Calculated properties

VCr (Pm-3m) was studied in DFT-PBEsol, where its energy of formation equals -0.09 eV per atom.

BaSrSi (Pnma) was studied in DFT (LDA), where its lowest optical phonon at the zone centre (negative if imaginary) equals 46.63 cm⁻¹.

YTeF (P-6m2) was studied in PET-MAD-S 1.6 (machine-learned potential), where its mean lattice thermal conductivity at 300 K equals 4.805 W/(m K), its lattice thermal conductivity across the c axis at 300 K equals 4.221 W/(m K), its lattice thermal conductivity along the c axis at 300 K equals 5.974 W/(m K) and its mean lattice thermal conductivity at 300 K with a single isotope of each element equals 4.902 W/(m K).

Within DFT-PBEsol, Ta4WRu (P4/mmm) is found to have a resistivity at 300 K of 9.2 μΩ cm.

Within DFT-PBEsol, Al2B3N5 (I-4m2) is found to have a lowest optical phonon at the zone centre (negative if imaginary) of 206.7 cm⁻¹.

C54 titanium disilicide (Fddd) (uniaxial [100] strain of +2.4%) was studied in HSEsol (remark: without LO-TO splitting), where its top optical phonon equals 456 cm⁻¹.

Ba2SSe (R-3m) was studied in hybrid DFT (HSE06), where its volume equals 34.6 Å³ per atom.

hcp cobalt (+1.5% [1-100]/[0001] shear strain) was studied in hybrid DFT (HSE06) (remark: doubtful: it relaxed to a cell whose proportions differ from the given one's by over 8%), where its net moment equals 2.15 μB per atom. Experiment gives unstrained Co (P63/mmc) a saturation moment per atom of 1.72 μB (from saturation magnetisation).

Within PET-OMat-S (machine-learned potential), Mn4CN (Fdd2) is found to have a bulk modulus of 137 GPa.

Within LC-ωPBE, Au2HgGeS2Te2 (C2) (on the lattice of Ag2HgGeS2Te2) is found to have a calculated smallest direct gap of 5.984 eV.

Ta2GaC MAX phase (P6_3/mmc) (uniaxial [1-100] strain of -1.2%) was studied in DFT (LDA), where its density of states within about 0.2 eV of the Fermi level equals 0.384 states/eV per atom.

Ti3ZnB4 (Pmmm) was studied in DFT (r2SCAN), where its resistivity at 300 K equals 17.0 μΩ cm.

Cs2Sb2STe3 (P1) was studied in DFT-PBEsol, where its volume equals 41.7 Å³ per atom.

Within DFT-PBEsol, magnesium telluride (P4_2/mnm) (at 4 GPa) (remark: doubtful: the result may have an error that comes from the set-up or the analysis; without LO-TO splitting) is found to have a top optical phonon of 218 cm⁻¹.

HfZr2S6 (P-31m) was studied in HSE06+D3(BJ) (remark: without LO-TO splitting), where its top optical phonon equals 342 cm⁻¹.

Within DFT (r2SCAN), Ta2HfSi3C6 (P3m1) is found to have a volume of 12.5 Å³ per atom.